Calculated properties

rev-vdW-DF2 predicts that the splitting of surface-bound SiH4 into adsorbed SiH3 and one hydrogen adatom on the silicon-terminated (112) face of tetragonal MoSi2 precovered with 4.8 chlorine atoms per square nanometer (1.24 nm² of surface per periodic cell) (remark: the saddle has no imaginary mode on a rigid slab) has a breaking Si-H bond distance at the TS of 1.86 angstrom, a Bader charge on the adsorbate in the transition state (net) of -0.05 e and an E_ZPE(TS) − E_ZPE(IS) of -0.03 eV.

rev-vdW-DF2 gives the decomposition of adsorbed SiH3Cl to adsorbed SiH2Cl and adsorbed H on silicon-terminated C54 TiSi2(111) with 5.9 preadsorbed iodine atoms per square nanometer (1.36 nm² of surface per periodic cell) (remark: the layer has a lower arrangement that the search missed; the saddle has no imaginary mode on a rigid slab; the surface itself rearranges; the layer rearranges into a higher form than its reference, and a lower one may exist) a breaking Si-H bond distance at the TS of 1.78 angstrom, a Bader charge on the adsorbate in the transition state (net) of -0.41 e and an E_ZPE(TS) − E_ZPE(IS) of -0.04 eV.

rev-vdW-DF2 predicts that the dissociation of adsorbed SiH2Cl into adsorbed SiHCl and H on the Si/Ti-terminated Ti5Si3(0001) surface (remark: the program warned about an electronic state) has a breaking Si-H bond distance at the TS of 2.04 angstrom, a transition-state imaginary-mode wavenumber with immobile slab atoms, sign dropped of 569 1/cm, a Bader charge on the adsorbate in the transition state (net) of -1.19 e and an E_ZPE(TS) − E_ZPE(IS) of -0.04 eV.

rev-vdW-DF2 predicts that the splitting of surface-bound SiH3N(CH3)2 into adsorbed SiH2N(CH3)2 and one hydrogen adatom on the silicon-terminated (112) face of tetragonal WSi2 precovered with 18.5 tungsten atoms per square nanometer (1.24 nm² of surface per periodic cell) (remark: the saddle has no imaginary mode on a rigid slab; the layer is metastable) has a breaking Si-H bond distance at the TS of 2.71 angstrom, a Bader charge on the adsorbate in the transition state (net) of -0.90 e and an E_ZPE(TS) − E_ZPE(IS) of -0.04 eV.

rev-vdW-DF2 predicts that Si3H8* → SiH3SiH2SiH2* + H* on Ni-precovered, Si-terminated NiSi2(111) (15.6 Ni/nm²) (1.15 nm² of surface per periodic cell) has a breaking Si-H bond distance at the TS of 2.48 angstrom, a transition-state imaginary-mode wavenumber with immobile slab atoms, sign dropped of 298 1/cm, a Bader charge on the adsorbate in the transition state (net) of 0.18 e and an E_ZPE(TS) − E_ZPE(IS) of -0.06 eV.

rev-vdW-DF2 gives dissociation of adsorbed Si3H8 into SiH3SiHSiH3* and H* on Si-terminated TaSi2(10-12) bearing 3.9 N(CH3)2 per nm² (1.53 nm² of surface per periodic cell) (remark: the saddle has no imaginary mode on a rigid slab; the layer rearranges into a higher form than its reference, and a lower one may exist; the saddle is mainly another motion than the bond's breaking) a breaking Si-H bond distance at the TS of 1.70 angstrom, a Bader charge on the adsorbate in the transition state (net) of -0.83 e and an E_ZPE(TS) − E_ZPE(IS) of -0.04 eV.

rev-vdW-DF2 gives the reaction SiH4* → SiH3* + H* on Si-terminated Mo3Si(110) precovered with 7.4 Br per nm² (1.35 nm² cell) a breaking Si-H bond distance at the TS of 2.20 angstrom, a transition-state imaginary-mode wavenumber with immobile slab atoms, sign dropped of 521 1/cm, a Bader charge on the adsorbate in the transition state (net) of -0.28 e and an E_ZPE(TS) − E_ZPE(IS) of -0.05 eV.